Computed values

a-SiO2-coated a-InGaZnO4 (model structure 2), mean line of the regular Ga atoms inside the amorphous InGaZnO4 in a stack by PBEsol on HSE06 geometries (remark: one small model of the interface) -> standard deviation of the site-resolved initial-state Ga 2p XPS shifts 0.17 eV
Si3N4 on polar-face GaN, mean line of the regular Ga atoms inside the GaN in a stack by PBEsol on HSE06 geometries (remark: one small model of the interface) -> standard deviation of the site-resolved initial-state Ga 2p XPS shifts 0.06 eV